Calculated properties

We ran r²SCAN+rVV10 on the band of the bend of OH bonded to Hf and Si (one mode per cell) at the reacting site after the step O-H* + Hf(OEt)4 → O-Hf(OEt)3* + EtOH on Q³ α-cristobalite SiO2(101) surface (4.9 SiOH nm⁻²) (simulation cell of 1.6 nm²) (remark: such values missed their lab check in r2SCAN+rVV10; the product may have lower forms) and found that its harmonic normal-mode frequency is 913 1/cm.